First-principles data

| compound | space group | case | method | remark | result |
|---|---|---|---|---|---|
| orthorhombic NbW2Mo | #71 | - | r2SCAN | - | Debye temperature from elastic constants 384.3 K |
| rhombohedral La2RuSi | #160 | Ru_i×, 28-atom cell, from the pure elements | r2SCAN+SOC | doubtful: it includes the strain energy of another functional's geometry | E_f -0.1 eV |
| orthorhombic AgCNS | Pnnm | Te substituting for Ag, 1 in 8 | PBEsol | - | total spin magnetic moment of the cell 1 μB; highest spin magnetic moment among all atomic sites 0.161 μB |
| triclinic Ru4TaNb3C6 | #1 | - | r2SCAN | - | mean atomic volume 12 Å³/atom |